Simulation summary

* MgCd7Se4Te4 (space group Cm), middle pair: HSE shortest distance between the two Mg atoms 4.687 Å